DFT results

Calculations on Ti substituting for Sc (8-fold site) in Sc5Si3 (P63/mcm) (10% Ti) with revPBE (remark: doubtful: the average over energy may be far from the value at the Fermi level itself, and can even change the other way) yield a density of states within about 0.4 eV of the Fermi energy of 0.773 states/eV per atom. With GGA-PBE, we obtain for a nanosheet of Ti2Sn2S4TeSe3 a density of states within about 0.4 eV of the Fermi energy of 0.307 states/eV per atom and a mixing enthalpy ΔH_mix with respect to TiSnS2Se2 and TiSnS2Te2 in the same 2D structure of 3.986 meV/atom. With GGA-PBEsol, we obtain for a neutral Pd vacancy defect (8-fold site) in NaYPd10 (P6/mmm) (calculated in a cell of 36 atoms) a density of states within about 0.4 eV of the Fermi energy of 0.849 states/eV per atom. Calculations on Pb incorporated on the As sublattice (next to 3 Fe and 1 Zn) in Na4Fe3ZnAs4 (Pmm2) (12.5% Pb substitution) with GGA-PBEsol yield a density of states within about 0.4 eV of the Fermi energy of 0.598 states/eV per atom, a degree of spin polarisation around E_F of -35.13 %, a net spin magnetization integrated over the cell of 16.93 μB and a largest on-site spin moment of 2.762 μB. Calculations on TaNI (P3m1) with PBE+D3(BJ) yield a density of states within about 0.4 eV of the Fermi energy of 0.493 states/eV per atom. Calculations on Nb2TiVSe8 (C2/m) with GGA-PBEsol yield a density of states within about 0.4 eV of the Fermi energy of 0.604 states/eV per atom, a degree of spin polarisation around E_F of 25.36 % and a largest on-site spin moment of 1.264 μB. Calculations on CoRuSi4 (Pmmn) with LDA yield a density of states within about 0.4 eV of the Fermi energy of 0.301 states/eV per atom. With r²SCAN, we obtain for Au incorporated on the Al sublattice in CsCl-type ScAl (1 of 16 replaced) a density of states within about 0.4 eV of the Fermi energy of 0.512 states/eV per atom. With r²SCAN, we obtain for In3Sb (Pmm2) a density of states within about 0.4 eV of the Fermi energy of 0.396 states/eV per atom. With r²SCAN, we obtain for N substituting for O (next to 2 W) in RuWO5 (Amm2) (under +0.75% of biaxial strain in the (100) plane (on the ordered crystal's own axes), 10% N) a density of states within about 0.4 eV of the Fermi energy of 0.257 states/eV per atom. Calculations on Ga incorporated on the Si sublattice in NiSiAs (F-43m) (1 of 8 replaced) with GGA-PBEsol yield a density of states within about 0.4 eV of the Fermi energy of 0.525 states/eV per atom. With PBE+U, we obtain for TiIrO4 (Cmmm) a density of states within about 0.4 eV of the Fermi energy of 0.354 states/eV per atom.